compound & case & theory & remark & total spin magnetic moment of the cell [μ_B] & largest on-site spin moment [μ_B] \\
\hline
beta-InSe & P dopant on a Se site (P$_\text{Se}$), 1 out of 16 & PBE0 & doubtful & 0.500 & 0.119 \\